Simulation summary

Q: What does r²SCAN give for Be diffusion by exchange with a vacancy in TaC (Fm-3m, #225) (occupying the C lattice site, associated with a missing C atom) (remark: not checked against measurements; activation energies built on it missed their lab check)?
A: The E_m (3D) is 2.87 eV and the E_saddle,max (solute hops) − E_min (solute–vacancy pair) is 2.87 eV.

Q: What does r²SCAN give for an O atom (bonded to 1 In and 3 Ga at 1.93 to 2.25 Å) in amorphous indium gallium zinc oxide with an atomic ratio of In:Ga:Zn = 1:4:1 (defect-free quenched configuration #5) (remark: such values missed their lab check; a learned potential made the glass)?
A: The nuclear quadrupole coupling constant C_Q of ¹⁷O is 3.47 MHz and the quadrupolar asymmetry is 0.58.

Q: What does PBEsol give for W substituting for Ni at the Σ9 (221)[1-10] symmetric tilt grain boundary in CsCl-type NiAl (0.74 nm² per solute atom) (remark: not checked against measurements; the cut leaves faces that lie above the crystal's plain ones)?
A: The Δ(2γ_int) per solute atom in the Rice-Wang model, solute in the as-cleaved position (negative = embrittling) is 0.82 eV.

Q: What does PBEsol ΔSCF on r2SCAN+rVV10 geometries give for a Se atom (in HSe; bonded to H, and to Si and Ti of the surface) of reacted H2Se (split into HSe (on Si and Ti) and H (on Si and Ti)) on bare, unpassivated (001) surface of the C54 polymorph of TiSi2 (θ = 0.64 nm⁻²) (remark: not checked against measurements; the thin slab distorts; the surface is metastable, as it has a lower form; other products may be lower)?
A: The work-function-corrected Se 3d5/2 binding energy shift vs. Se with 2 bonded H neighbours in H2Se vapour (Φ of the adsorbate-free surface added) is -3.75 eV.

Q: What does r²SCAN give for a gallium dangling bond back-bonded to three arsenic atoms near the interface of HfO2 with the (110) surface of GaAs (1.0 Å into the GaAs from interface 1, the upper (110) face of GaAs against HfO2, total charge +1, reaction: Ga-H → bare Ga + H in a nearby bond) (remark: one path at one site in one model; the bonds that change differ from those named; only H's modes are counted, with one too many at the saddle; not checked against measurements)?
A: The ZPE correction to the forward barrier (H) is -0.008 eV, the ZPE(TS) − ZPE(initial state), D isotope is -0.005 eV, the ΔE_ZPE,rev (H) is -0.026 eV, the zero-point contribution to the barrier of the back reaction with deuterium is -0.019 eV, the ZPE correction to the reaction energy (H) is 0.019 eV and the zero-point energy contribution to ΔE of reaction, with deuterium is 0.013 eV.

Task: estimate the HSE06 ΔSCF on r2SCAN+rVV10 geometries result for a C atom (in C5H7O2; bonded to O and 2 C; one of 2 alike) of reacted acetylacetone (enol) (split into C5H7O2 (on Hf) and H (on O)) on hydroxyl-terminated monoclinic HfO2 (-111) (terminal OH: 2.3 nm⁻², bridging OH: 2.3 nm⁻², H2O: 2.3 nm⁻²) (θ = 0.76 nm⁻²) (remark: not checked against measurements; other products may be lower).
Answer: ΔE_B(C 1s) relative to C bonded to O and 2 C in the free Hacac molecule, C–O 1.25 Å, C–C 1.43–1.50 Å -0.99 eV

Q: What does HSE06 give for a defect pair of a Se-for-P substitution and antisite P on the In sublattice in InP (most stable configuration of each charge state) (remark: the pair may not be bound)?
A: The min eig(P_ij), elastic dipole tensor, q = +2, E_F − E_VBM = 0 (positive for expansion) is -3.7 eV, the second-largest principal value of the elastic dipole tensor P_ij at q = +2 with the Fermi level at the valence band edge (positive sign for expansion) is -3.7 eV and the most positive principal value of the elastic dipole tensor for charge state +2, Fermi level pinned at the VBM (positive for an expansive defect) is 7.4 eV.

Q: What does HSE06 give for a Bi-for-B substitution in c-BN (remark: not converged with the cell's size)?
A: The E_ZPL (electron capture, initial charge +2) is 3.06 eV, the Franck-Condon shift d_FC for capture of an electron by a center of charge +2 is 0.61 eV, the mean energy of the phonons coupled to electron capture by a center of charge +2 is 135 meV, the lower-bound Huang-Rhys factor for capture of an electron by the defect with charge +2 is 4.5, the classical barrier for nonradiative electron capture in the +2 charge state is 2.44 eV and the emission peak energy for radiative electron capture in charge state +2 is 2.45 eV.

Task: estimate the r²SCAN result for As substituting for Si at the Σ3 (112)[1-10] symmetric tilt grain boundary in diamond-cubic Si (substitution for Si, distance to boundary plane 2.2 Å, q = +1, one solute atom every 1.45 nm²) (remark: not checked against measurements; no finite-size charge correction).
Answer: solute segregation energy, referenced to a substitutional site in bulk Si (negative values favour segregation) -0.12 eV

Task: estimate the PBEsol on HSE06 geometries result for a defect pair of a H interstitial defect and a Zr-for-Al substitution in α-Al2O3 (charge +1, spin 1/2, about C1 symmetry, nucleus: O with 1 H at 1.59 Å and 4 Al at 1.90 to 2.04 Å, 1.59 Å from the atom with the most spin) (remark: this charge is never the stable one).
Answer: ¹⁷O A_iso -75.1 MHz, anisotropic ¹⁷O hyperfine coupling constant b (A∥ = a + 2b) -24.8 MHz, ¹⁷O quadrupole coupling constant 1.57 MHz and Voronoi spin population of the atom 0.150 electrons

Q: What does r²SCAN give for BAs (F-43m, #216) (under uniaxial compression along [100], all other stress components relaxed)?
A: The relative volume change at 24% compressive strain is -9.5 %, the relative volume change at 26% compressive strain is -10.0 %, the relative volume change at 28% compressive strain is -10.6 % and the relative volume change at 30% compressive strain is -11.1 %.

Q: What does r2SCAN+rVV10 give for the reaction Si-O + HBr → Si-Br + H-O of one molecule with one Si-O bond in non-crystalline Si4O5N2 (attack at the Si of one SiO3N1 unit, 1.64 Å bond taken as typical, leaving O shared by 2 Si with a bridging angle of 117°) (remark: this method missed its lab check on reaction energies; a learned potential made the glass)?
A: The Gibbs energy of reaction Δ_rG (25 °C, all partial pressures 1 bar) is 2.51 eV, the Gibbs energy of reaction Δ_rG (400 °C, all partial pressures 1 bar) is 3.10 eV and the Gibbs energy of reaction Δ_rG (900 °C, all partial pressures 1 bar) is 3.86 eV.

Task: estimate the DD-RSH-CAM result for a Mo-for-Zr substitution in ZrSiO4 (I41/amd, #141).
Answer: E_ZPL (electron capture, initial charge +1) 4.53 eV, Franck-Condon shift d_FC for capture of an electron by a center of charge +1 1.77 eV, mean energy of the phonons coupled to electron capture by a center of charge +1 67 meV, lower-bound Huang-Rhys factor for capture of an electron by the defect with charge +1 26.5, classical barrier for nonradiative electron capture in the +1 charge state 1.08 eV and emission peak energy for radiative electron capture in charge state +1 2.76 eV

Q: What does r2SCAN with half a core hole give for an O atom (neighbours Ga at 1.92 Å (which has 4 O), In at 2.19 Å (6 O), In at 2.21 Å (5 O), In at 2.43 Å (6 O); 2.69 Å from the defect) at an O vacancy (charge +2; the missing O was bonded to 3 In and 1 Zn; nearest metals In at 2.2 Å, Zn at 2.4 Å, In at 2.4 Å, In at 2.5 Å and Zn at 2.8 Å) in amorphous indium gallium zinc oxide with an atomic ratio of In:Ga:Zn = 2:1:3 (broadening = 1 eV, energy calibrated to expt. ZnO peak) (remark: such values missed their lab check; a learned potential made the glass)?
A: The oxygen K-edge XAS onset (0.25 Mb cross-section threshold) is 531.83 eV, the E_centroid (O K-edge XAS, 528–548 eV) is 538.25 eV, the oxygen K-edge absorption peak energy (1st of 2 peaks) is 534.3 eV and the position of the 2nd of 2 oxygen K-edge absorption peaks is 538.3 eV.

Task: estimate the LC-ωPBE-D3(BJ)/SMD//B3LYP-D4 result for In-O bond breaking by H2O, with assistance from NH3, in the water-solvated In(OH)2(H2O)-OIn(OH)2(H2O) cluster model of In2O3 (3 additional explicit water molecules, 1 M etchant, hydrolysis) (remark: this method missed its lab check; in ωB97M-V/SMD it lies below a neighboring minimum, so is no barrier from that side; includes the metal's uptake of water; the metal may hold too few waters; forms with a further bridge, which can be much lower, were left out).
Answer: G(TS) − ΣG(isolated reactants) for In–O bond cleavage at 25 °C -17.4 kJ mol⁻¹

Task: estimate the DD-PBE0 on HSE06 geometries result for Pd on Ti's site in rutile TiO2 (P42/mnm) (charge +1, spin 1/2, about C1 symmetry, nucleus: Ti with 6 O at 1.82 to 2.19 Å, 2.19 Å from the atom with the most spin) (remark: not checked against measurements; a lower, rearranged state exists).
Answer: quadrupole coupling constant eQV_zz/h for titanium-47 -17.8 MHz

Task: estimate the r2SCAN with half a core hole result for an O atom (neighbours Ga at 1.82 Å (which has 4 O), Ga at 1.87 Å (4 O), Zn at 2.26 Å (5 O)) in amorphous Ga-Zn oxide (Ga:Zn = 5:1) (defect-free, quenched sample 4, rearranged to a lower form, 1 eV broadening, energy scale calibrated to ZnO's measured peak) (remark: not checked against measurements; a learned potential made the glass).
Answer: maximum cross-section σ_max of the 1st of 3 O K-edge absorption peaks 1.29 Mb, absolute height of the 2nd of 3 peaks in the oxygen K-edge absorption spectrum 1.06 Mb and peak absorption cross section σ_peak at the oxygen K edge (3rd peak out of 3) 0.46 Mb

Task: estimate the HSE06 result for Tc on Si's site in β-Si3N4 (P63/m) (charge +1, spin 1, about Cs symmetry, nucleus: Tc with 4 N at 1.83 to 1.92 Å, part of the defect and with the most spin).
Answer: Voronoi spin population of the atom 1.388 electrons, s contribution to the site's PAW-sphere spin magnetisation 0.006 electrons, PAW-sphere p spin population of the atom 0.002 electrons and d contribution to the site's PAW-sphere spin magnetisation 1.316 electrons

Q: What does binary-encounter-Bethe (BEB) theory on G0W0 levels//ωB97X-D3(BJ) give for gaseous HfCl2(NH3) (name: amminedichlorohafnium) (remark: not checked against measurements; spin-contaminated)?
A: The ⟨σ_ion v⟩ for Maxwellian electrons at kT_e = 2 eV is 2.1e-15 m³/s, the ⟨σ_ion v⟩ for Maxwellian electrons at kT_e = 3 eV is 9.3e-15 m³/s, the ⟨σ_ion v⟩ for Maxwellian electrons at kT_e = 5 eV is 3.9e-14 m³/s and the ⟨σ_ion v⟩ for Maxwellian electrons at kT_e = 10 eV is 1.5e-13 m³/s.

Q: What does r²SCAN give for a Pd-for-Ta substitution in TaN (P-62m, #189) (lowest-energy inequivalent site) (remark: not checked against measurements; may not be converged with the cell's size)?
A: The solution energy of Pd relative to bulk Pd and bulk Ta is 3.88 eV.

Q: What does B2GP-PLYP-D3(BJ)//ωB97X-D3(BJ) give for the gas-phase dissociative electron attachment e⁻ + Nb(O)HEt2 → NbHEt2⁻ (rearranged) + O (remark: not checked against measurements)?
A: The reaction threshold energy from thermochemistry at 0 K is 7.58 eV.

Q: What does r²SCAN give for an O atom (bonded to 3 In; 3.25 Å from the defect) at an O vacancy (charge 0; the missing O was bonded to 2 In and 2 Ga; nearest metals In at 1.9 Å, Ga at 1.9 Å, Ga at 2.4 Å, In at 2.4 Å and In at 3.6 Å) in amorphous indium gallium zinc oxide with an atomic ratio of In:Ga:Zn = 2:3:1 (remark: such values missed their lab check; a learned potential made the glass)?
A: The nuclear quadrupole coupling constant C_Q of ¹⁷O is 5.48 MHz and the quadrupolar asymmetry is 0.42.

Task: estimate the ωB97X-D3(BJ) result for the Sn(CH3)Cl3 + HCl → SnCl4 + CH4 TS (protolysis, gas phase) (along the singlet reaction coordinate).
Answer: imaginary frequency magnitude 1292 cm^-1 and Hirshfeld charge of the first reactant fragment 0.10 e

Task: estimate the HSE06 ΔSCF result for an O atom (bonded to 2 Si at 1.62 Å with an angle of 165°; 5.5 Å from the defect's centre; 4.3 Å into the amorphous SiO2 from the interface) at an O vacancy (charge 0; 1.3 Å into the amorphous SiO2 from the interface) in a stack of amorphous SiO2 on β-Ga2O3(-201) (remark: atoms' shifts narrowly missed their lab check; one small model of the interface).
Answer: O 1s binding energy shift with respect to the same atom without the defect -0.24 eV

Q: What does r²SCAN give for Co on the Al site at the coincidence interface between IrAl(110) and O-terminated α-quartz SiO2(0001) (area per solute 1.27 nm², supercell with 10:6 surface cells, rotation angle 0°, in-plane strains in SiO2 of 1.4% and -0.6%) (remark: not checked against measurements; an idealized interface, with no sites tried inside the SiO2; the partner has distorted; the host has moments that may be an artifact)?
A: The segregation energy at the most stable site, relative to a substitutional site in bulk IrAl (negative = favorable segregation) is 0.50 eV.

Q: What does ωB97M-V//ωB97X-D3(BJ) give for the gas-phase WF6 + Ga(CH3)3 ligand-exchange product complex before dissociation into W(CH3)F5 and Ga(CH3)2F (S = 0) (remark: not checked against measurements)?
A: The enthalpy change from the free reactants at 298 K is -74.6 kJ mol⁻¹.

Q: What does r2SCAN+rVV10 give for the reaction O-H* + Ta(NMe2)5 → O-Ta(NMe2)4* + HNMe2 (first ligand exchange) on hydroxylated monoclinic-phase ZrO2(-111) at 4.5 bridging OH per nm² (A_cell = 1.33 nm²) (remark: includes a rearrangement of the surface)?
A: The ΔZPE of adsorption prior to reaction is -0.03 eV.

Q: What does r²SCAN give for a Ga atom (with a share of the trapped electrons; neighbours O at 1.83, 1.86 and 1.91 Å; nearest metal In at 2.64 Å; 3.37 Å from the defect) at interstitial H (charge -1; as a hydroxyl; nearest metals In at 2.6 Å, In at 2.8 Å, In at 2.8 Å, In at 2.8 Å and Ga at 2.8 Å) in amorphous In-Ga-O with In:Ga = 2:1 (remark: such values missed their lab check; a learned potential made the glass; metals trap two of the electrons, and in HSE06 such forms are almost never as stable as charge +1; includes a lasting rearrangement of the glass; the sign means little, as η is near 1)?
A: The ⁷¹Ga NMR quadrupolar coupling parameter C_Q is 15.9 MHz and the quadrupolar asymmetry is 0.93.

Q: What does HISS give for interstitial H near the interface of SiO2 on relaxed Si0.25Ge0.75(001) (on the a-SiO2 side, 1.2 Å from interface 2, bonds: 1 Ge at charge +1, 1 Si at charge -1) (remark: one site in one model; a metastable level in HSE06; its rebonding leaves an atom further out short of a bond; the same calculation in HSE06 missed its lab check)?
A: The +1/0 CTL relative to the Si0.25Ge0.75 VBM is 0.39 eV.

Q: What does DD-PBE0 on HSE06 geometries give for a defect pair of a Zr-for-Al substitution and a Mg-for-Al substitution in AlN (charge -1, spin 1/2, about Cs symmetry, nucleus: N with 3 Al at 1.84 to 1.88 Å and 1 Zr at 2.13 Å, 2.13 Å from the atom with the most spin, mean of 2 alike)?
A: The ¹⁴N Fermi contact hyperfine constant is -1.03 MHz, the axial part b of the ¹⁴N hyperfine interaction (A∥ = a_iso + 2b) is 1.69 MHz, the e²Qq/h (¹⁴N) is -0.74 MHz and the Voronoi spin population of the atom is 0.047 electrons.

Q: What does HSE06 give for a defect pair of a H interstitial defect and a F-for-O substitution in ZnO (spin magnetic moments of 1 and 0 μB in charge states +1 and 0, respectively) (remark: one charge is never the lowest (negative U); the pair isn't bound at some charges)?
A: The ΔQ (+1/0) is 4.06 amu^½ Å and the largest atomic displacement between the +1 and 0 charge states is 0.69 Å.

Q: What does r²SCAN give for N diffusion along the Σ3 (112)[1-10] symmetric tilt grain boundary in bcc Ta (remark: this method missed its lab check)?
A: The substitutional N energy relative to the most stable N site there is 2.91 eV and the energy of N in the interstitial position above its ground-state configuration there is 0.00 eV.